Computed values

When TiIrSi2 (space group Pmn21) is calculated with PET-MAD-S 1.6 (machine-learned potential), the enthalpy of formation is -0.62 eV/atom.
When ReSTe (space group F-43m, cubic) is calculated with GGA-PBEsol, the enthalpy of formation is -0.42 eV/atom.
We ran optB88-vdW on ordered W0.5Mo0.5Te2 (space group P-6m2, hexagonal) and found that its enthalpy of formation is -0.07 eV/atom.
When TaW2ZrSe8 (space group Pmm2, orthorhombic) is calculated with PBE+D3(BJ), the enthalpy of formation is -0.72 eV/atom.
When ordered W0.5Mo0.5O3 (space group Pm, monoclinic) is calculated with r2SCAN+rVV10 (remark: doubtful: it includes the strain energy of another functional's geometry), the enthalpy of formation is -2.18 eV/atom.
When AuIn2Sb2 (space group P2/c) is calculated with PBE+D3(BJ) (remark: doubtful: it includes the strain energy of another functional's geometry), the enthalpy of formation is -0.02 eV/atom.
We ran GGA-PBEsol on Cu2GaBS4 (space group I-4, tetragonal) and found that its enthalpy of formation is -0.51 eV/atom.
When ordered Mg0.75Zn0.25Te (space group P63mc, hexagonal) is calculated with PET-MAD-S 1.6 (machine-learned potential), the enthalpy of formation is -0.95 eV/atom.
We ran PBE+D3 on Bi3SbSeS2Te3 (space group Cm, monoclinic) and found that its enthalpy of formation is -0.26 eV/atom.
We ran r2SCAN+rVV10 on In6P3SbAs2 (space group P31m, trigonal) and found that its enthalpy of formation is -0.30 eV/atom.
We ran MACE-MPA-0+D3(BJ) (machine-learned potential) on a sheet of Sb4S3Te3 (space group Cm) (1 layer) and found that its enthalpy of formation is -0.13 eV/atom.
When Zr2Zn (space group I4/mmm, tetragonal) is calculated with GGA-PBE, the enthalpy of formation is -0.18 eV/atom.
We ran PET-MAD-S 1.6 (machine-learned potential) on Zr2TiWSi8 (space group C222, orthorhombic) and found that its enthalpy of formation is -0.41 eV/atom.
We ran r2SCAN+rVV10 on Sr2HfTiO6 (space group P4/mmm, tetragonal) (remark: doubtful: it includes the strain energy of another functional's geometry) and found that its enthalpy of formation is -3.66 eV/atom.
We ran PET-OMAD-S (machine-learned potential) on a sheet of Janus PtSSe (space group P3m1) (1 layer) (remark: doubtful: it includes the strain energy of another functional's geometry) and found that its enthalpy of formation is -0.38 eV/atom.
When Bi3YLu2O9 (space group P31m, trigonal) is calculated with GGA-PBE, the enthalpy of formation is -2.34 eV/atom.